Calculated properties

At the hybrid DFT (HSE06) level, 4H-ZnS (-2.25% biaxial strain in the (0001) plane, other dimensions held) shows a calculated lowest direct bandgap of 3.346 eV. Experimentally, unstrained ZnS (4H, P63mc) has a band gap of 3.85 eV.
At the DFT (PBEsol) level, the yttrium gallium aluminum nitride YGaAlN₃ in P1, triclinic shows an orientationally averaged effective hole mass (harmonic average) of 1.254 m_0 and an E − E(Cc ordering) of 0.612 meV atom⁻¹.
According to PBE+D3(BJ), SnSSe in P3̄m1, trigonal has a min. optical phonon freq. at Γ (imag. as negative) of 28.14 cm-1.
According to PBE+U, the strontium bismuth manganese oxide SrBi₂Mn₂O₈ in R3̄, rhombohedral has a magnetization M of 0.00 μB/atom.